According to r2SCAN, V_O in a-In-Zn-O (In:Zn = 5:1) (remark: a learned potential made the glass; not checked against measurements) has a σ of the lowest one-hop vacancy barrier over sites, charge +2 of 0.27 eV.